According to HSE, the point defect Ge_In (8-fold site) in tetragonal IrIn3 (P42/mnm) (substituted fraction x = 1/24) has a ΔE_sub of 0.91 eV.
At the r²SCAN level, triclinic ZrWTa2C4 (P-1) shows an atomic volume of 11.3 Å^3/atom.